Task: estimate the DD-r²SCAN result for Mn on In's site in zinc-blende InP [F-43m] (net spin 4 μB at charge 0 and 5 μB at charge -1) (remark: depends on the cell's size).
Answer: mass-weighted structural difference ΔQ = (Σ m_i ΔR_i²)^½ between charge states 0 and -1 1.26 amu^½ Å and maximum atomic displacement between charge states 0 and -1 0.04 Å

Q: What does HISS give for a boron self-interstitial in cubic BN (net spin 0 μB at charge +3 and 1 μB at charge +2) (remark: one charge is never the lowest (negative U))?
A: The mass-weighted structural difference ΔQ = (Σ m_i ΔR_i²)^½ between charge states +3 and +2 is 2.37 amu^½ Å and the maximum atomic displacement between charge states +3 and +2 is 0.65 Å.

Q: What does DD-r²SCAN give for a calcium substitutional on tin in rutile SnO₂ (net spin 2 μB at charge 0 and 1 μB at charge -1)?
A: The mass-weighted structural difference ΔQ = (Σ m_i ΔR_i²)^½ between charge states 0 and -1 is 3.19 amu^½ Å and the maximum atomic displacement between charge states 0 and -1 is 0.17 Å.

Task: estimate the HSE06 result for hydrogen in an interstitial position neighboring a zinc substitutional on aluminum in wurtzite AlN [P6₃mc, no. 186] (net spin 1 μB at charge -1 and 0 μB at charge -2) (remark: one charge is never the lowest (negative U); the pair isn't bound at some charges).
Answer: mass-weighted structural difference ΔQ = (Σ m_i ΔR_i²)^½ between charge states -1 and -2 1.52 amu^½ Å and maximum atomic displacement between charge states -1 and -2 0.29 Å

Task: estimate the DD-r²SCAN result for hydrogen in an interstitial position neighboring a phosphorus substitutional on silicon in α-quartz SiO₂ [P3₂21, no. 154] (net spin 0 μB at charge +2 and 1 μB at charge +1) (remark: it has rearranged away from the named sites; one charge is never the lowest (negative U); the pair isn't bound at some charges).
Answer: mass-weighted structural difference ΔQ = (Σ m_i ΔR_i²)^½ between charge states +2 and +1 7.18 amu^½ Å and maximum atomic displacement between charge states +2 and +1 1.04 Å

Task: estimate the r2SCAN result for a nickel substitutional on gallium in 3C-GaP (net spin 2 μB at charge -1 and 1 μB at charge -2).
Answer: mass-weighted structural difference ΔQ = (Σ m_i ΔR_i²)^½ between charge states -1 and -2 1.88 amu^½ Å and maximum atomic displacement between charge states -1 and -2 0.11 Å

Task: estimate the DD-r²SCAN result for a nitrogen substitutional on oxygen neighboring a lithium substitutional on zinc in monoclinic ZnGaInO₄ [P2/m, no. 10] (with its cations ordered, on the O site with 2 Ga + 2 Zn neighbours at a mean 2.03 Å, net spin 1 μB at charge +3 and 2 μB at charge +2, in a metastable form at charge +3) (remark: it has rearranged away from the named sites; one charge is never the lowest (negative U)).
Answer: mass-weighted structural difference ΔQ = (Σ m_i ΔR_i²)^½ between charge states +3 and +2 3.15 amu^½ Å and maximum atomic displacement between charge states +3 and +2 0.23 Å

Q: What does HSE06 give for V_Ga near the interface of SiO₂ on the polar faces of GaN (0.6 Å into the GaN from interface 1, the Ga face, (0001), of GaN against SiO2, at a site bonded to 3 N + 1 O) (remark: one site in one model; includes a wider rearrangement of the stack; this method missed its lab check; includes rebonding)?
A: The mass-weighted atomic displacement on charge capture or emission, ΔQ (+1/-2) is 29.4 amu^½ Å.